{"compound": "Cu4Al", "space_group": "C2/m", "method": "DFT (PBEsol)", "e-ph coupling constant": 0.241, "electron MFP at 300 K [nm]": 20.76}
{"compound": "Ag2Pd4La", "space_group": "I4/mmm", "method": "DFT (PBEsol)", "intrinsic resistivity at 300 K [μΩ-cm]": 18}
{"compound": "SnCuY", "space_group": "P4/nmm", "method": "r2SCAN meta-GGA", "ρλ product along [001] [10⁻¹⁶ Ω m²]": 39.60}
{"compound": "ordered WS1.5Te0.5", "space_group": "Pm", "method": "HSE06+D3(BJ)", "lowest q = 0 optical phonon frequency ν_opt (minus sign if imaginary) [cm-1]": 119.5}